Calculated properties

## gas-phase dissociation Hf(NMe2)2(NEtMe) → Hf(NMe2)2 + NEtMe
r²SCAN-D4//ωB97X-D3(BJ) results
remark: not checked against measurements
bond dissociation energy at 0 K: 3.89 eV

## the gas-phase dissociation TiClBr → TiCl + Br
ωB97M-V//ωB97X-D3(BJ) results
remark: not checked against measurements
bond dissociation energy at 0 K: 4.29 eV

## the gas-phase dissociation B(vinyl)Cl2 → B(vinyl)Cl + Cl
PBE0-D3(BJ)//ωB97X-D3(BJ) results
remark: not checked against measurements
bond dissociation energy at 0 K: 5.14 eV

## gas-phase dissociation MoCl4(NCMe) → MoCl3(NCMe) + Cl, NCMe: acetonitrile
PBE0-D3(BJ)//ωB97X-D3(BJ) results
remark: not checked against measurements
bond dissociation energy at 0 K: 3.43 eV

## gas-phase dissociation BMe(OH)2 → BMe(OH) + OH
CCSD(T)//ωB97X-D3(BJ) results
remark: not checked against measurements
bond dissociation energy at 0 K: 6.31 eV

## the gas-phase dissociation NiPr → CH3CHN + CH3, parent molecule: isopropylnitrene
r²SCAN-D4//ωB97X-D3(BJ) results
remark: not checked against measurements
bond dissociation energy at 0 K: 0.74 eV

## the gas-phase dissociation GaCl(NH3) → GaCl + NH3
ωB97M-V//ωB97X-D3(BJ) results
remark: not checked against measurements
bond dissociation energy at 0 K: 0.38 eV

## CF2Cl2 → CFCl2 + F (gas phase)
B2GP-PLYP-D3(BJ)//ωB97X-D3(BJ) results
remark: not checked against measurements
bond dissociation energy at 0 K: 4.78 eV